The zirconium–zirconium complex (Zr_Al–Zr_Al) in wurtzite AlN was studied in PBE0, where its binding energy (positive if they attract) (Zr_Al(+1) + Zr_Al(+1) → Zr_Al–Zr_Al(+2)) equals -0.55 eV, its binding energy (positive if they attract) (Zr_Al(0) + Zr_Al(+1) → Zr_Al–Zr_Al(+1)) equals 0.58 eV, its binding energy (positive if they attract) (Zr_Al(0) + Zr_Al(0) → Zr_Al–Zr_Al(0)) equals 1.11 eV, its binding energy (positive if they attract) (Zr_Al(-1) + Zr_Al(0) → Zr_Al–Zr_Al(-1)) equals 1.58 eV and its binding energy (positive if they attract) (Zr_Al(-1) + Zr_Al(-1) → Zr_Al–Zr_Al(-2)) equals 1.34 eV. Within r²SCAN+rVV10, a random solid solution of Pt0.619W0.381Se2 (space group P-3m1) is found to have a volume of 22.3 Å³ per atom.